Simulation summary

crystal	symmetry	system	theory	result	measured
tetragonal copper gallium sulfide (101) covered by cubic potassium bromide (110), fit 2	-	-	r2SCAN+rVV10 with HSE06 band edges	valence offset (film less substrate) -2.23 eV; conduction offset (film less substrate) 1.10 eV	-
cubic silica (SiO2)	Pn-3m	(310) facet	r2SCAN	surface energy 0.9 J/m²	SiO2 (phase not stated): mean surface energy 0.287 J/m²